Computed values

Compound; System; Method; Distance from the Nb atom to its nearest neighbour, As (charge +1) [Å]; Displacement of the Nb atom from the lattice site (charge +1) [Å]; Distance from the Nb atom to its nearest neighbour, As (charge 0) [Å]; Displacement of the Nb atom from the lattice site (charge 0) [Å]
luzonite Ga3AlAs4; gallium-site niobium, ordered alloy; hybrid DFT (HSE06); 2.51; 0.02; 2.54; 0.01